DFT results

## BaSe2Zn [P3m1, trigonal], at 1.5 GPa
DFT-PBE results
volume: 32.9 Å³ per atom